DFT results

Task: estimate the BLYP+D3(BJ) result for BiCa₈SbTe₄Br₂ (C222) (remark: doubtful: it includes the strain energy of another functional's geometry).
Answer: excess enthalpy over a mechanical mixture of Cccm Ca₄BiTe₂Br and Cccm Ca₄SbTe₂Br -0.005 meV per atom

Q: What does LDA give for the (101̄0) facet of Mn₆Ge₂P (P6̄2m) (21.9 Å thin film) (remark: doubtful: it includes the strain energy of another functional's geometry)?
A: The surface energy γ is 2.40 J/m².

Task: estimate the r2SCAN+SOC result for SnIr₂SrSb (P4/nmm) (remark: doubtful: it includes the strain energy of another functional's geometry).
Answer: formation energy per atom -0.55 eV per atom

Q: What does optB88-vdW give for Ta incorporated on the Ni sublattice (Ta_Ni) in fluorite-type NiSi₂ (1 out of 8) (remark: doubtful: it includes the strain energy of another functional's geometry)?
A: The energy of substitution is 2.54 eV.

Q: What does GGA-PBEsol give for the (001) facet of Y₂SiS (I4₁/amd) (11.3 Å thin film)?
A: The DOS near EF (about ±0.2 eV) is 0.183 states/eV per atom.

Task: estimate the GGA-PBEsol result for PtSeTe (P3m1).
Answer: DOS near EF (about ±0.4 eV) 0.370 states/eV per atom

Task: estimate the r²SCAN result for Al₄ScLa₃O₁₂ (Im3̄m).
Answer: conduction-band effective mass 0.96 m_e

Q: What does WC give for a neutral missing W atom (V_W) (site 6 of 6) in W₁₄TaZr (Cmmm) (32-atom host supercell, chemical potentials taken from the elemental phases) (remark: doubtful: it includes the strain energy of another functional's geometry)?
A: The energy of formation is 3.81 eV.